formula  symmetry  case  functional  remark  surface energy σ [J m-2]
Nb₂CoSi₂ (010)  C2/m  3.7 Å film  r2SCAN+rVV10  -  2.9
VPt3  P63/mmc  (0001) surface, 8.9 Å film  HSE06  doubtful: it includes the strain energy of another functional's geometry  1.5
Cu₇Al (11-20)  R-3m  3.9 Å film  GGA-PBEsol  -  1.8
Y₅ZrN₆ (010)  C2/m  15.3 Å film  r²SCAN  -  2.2
Zn₅S₂SeTe₂ (100)  I-4m2  8.1 Å film  MACE-MPA-0 (machine-learned potential)  -  0.2
InGa₃N₂Sb₂ (11-20)  R3m  9.5 Å film  r²SCAN  -  -0.1
AlBiS₂ (11-20)  R-3m  5.2 Å film  HSE06  doubtful: it includes the strain energy of another functional's geometry  0.5
InGeBr₃ (10-10)  R-3  8.4 Å film  GGA-PBEsol  -  0.1
MnNi₃ (0001)  R-3m  10.1 Å film  PET-OMat-S (machine-learned potential)  -  2.0
Y₂PdAg (110)  P4/mmm  9.9 Å film  r²SCAN  -  1.0
TaAu₅ (010)  Amm2  5.6 Å film  LDA  doubtful: it includes the strain energy of another functional's geometry  1.8
Ti₄CuAl₃ (11-20)  R3m  7.1 Å film  HSE03  doubtful: it includes the strain energy of another functional's geometry  1.7
VAu (010)  P2₁/m  4.1 Å film  GGA-PBEsol  -  1.7
Pd₂In₃ (11-20)  P-3m1  4.5 Å film  HSE06  doubtful: it includes the strain energy of another functional's geometry  0.9
In₃BiTe₄ (100)  I4/mmm  12.5 Å film  HSE06  doubtful: it includes the strain energy of another functional's geometry  0.2
InAlSbAs  P3m1  (11-20) surface, 17.3 Å film  HISS  doubtful: it includes the strain energy of another functional's geometry  0.6